compound & case & method & remark & local s spin magnetization inside the PAW sphere [electrons] & p contribution to the atom's net spin in its projector augmented-wave (PAW) sphere [electrons] & n_d↑ − n_d↓ in the atom's PAW sphere [electrons] \\
\hline
amorphous InGaZnO4 of low density (5.24 g/cm³) & Zn atom (neighbours O at 1.90, 1.95, 2.07 and 2.11 Å; H at 1.77 Å; nearest metal Ga at 2.91 Å; 1.77 Å from the defect) at interstitial H (charge 0; as H on metal; nearest metals Zn at 1.8 Å, In at 2.4 Å, Zn at 2.6 Å, In at 2.7 Å and Zn at 2.8 Å) & r2SCAN & a learned potential made the glass; the structure isn't a minimum in HSE06; this form is never the stable one in HSE06 & -0.017 & -0.004 & 0.091 \\